Q: What does r2SCAN+rVV10 give for a free-standing (101) slab of polar orthorhombic (Pca21) HfO2 with 8 cation layers (polar along c, F⁻ addition (positive face) paired with O-to-F exchange (negative face), 1 of each per cell, in-plane area 36 Å²) (remark: not checked against measurements)?
A: The mean bond length of F bound to 1 cation (at the polarization's negative face) is 1.91 Å, the mean Bader charge of F bound to 1 cation (at the polarization's negative face) is -0.70 e, the mean bond length of O bound to 3 cations (at the polarization's negative face) is 2.11 Å and the mean Bader charge of O bound to 3 cations (at the polarization's negative face) is -1.31 e.

Task: estimate the r2SCAN+rVV10 result for a freestanding ZrO2 membrane with (011) faces and 8 cation layers, derived from the monoclinic P21/c polymorph (F substituted for O at 2 F per O, 1 O replaced per 38 Å² on each face) (remark: not checked against measurements).
Answer: mean bond length of F bound to 1 cation (at the surface) 1.91 Å, mean Bader charge of F bound to 1 cation (at the surface) -0.70 e, mean bond length of F bound to 2 cations (at the surface) 2.16 Å, mean Bader charge of F bound to 2 cations (at the surface) -0.76 e, mean bond length of O bound to 3 cations (at the surface) 2.11 Å and mean Bader charge of O bound to 3 cations (at the surface) -1.31 e

Task: estimate the r2SCAN+rVV10 result for a free-standing (011) slab of polar orthorhombic (Pca21) Hf0.5Zr0.5O2 with 8 cation layers (polarization along c, alternating Hf and Zr planes, 2 O per 37 Å² cell on each surface replaced by 2 F each) (remark: not checked against measurements).
Answer: mean bond length of F bound to 1 cation (at the polarization's negative face) 1.88 Å, mean Bader charge of F bound to 1 cation (at the polarization's negative face) -0.65 e, mean bond length of F bound to 2 cations (at the polarization's negative face) 2.14 Å, mean Bader charge of F bound to 2 cations (at the polarization's negative face) -0.77 e, mean bond length of O bound to 3 cations (at the polarization's negative face) 2.07 Å and mean Bader charge of O bound to 3 cations (at the polarization's negative face) -1.27 e